Calculated properties

one-shot HSE06 on r2SCAN+rVV10 orbitals and geometries run on free-standing HfO2 slab (parent phase: polar orthorhombic Pca21, orientation: (111), cation layers: 5), polar axis: c, cell: 1x2 (90 Å²), adsorbates: OH⁻ (positive face) and H⁺ (negative face), pairs per cell: 3 (remark: not checked against measurements; sensitive to the arrangement of H) finished: change in ionisation energy from the bare film (from the bulk band edge, mean of both faces) = -1.18 eV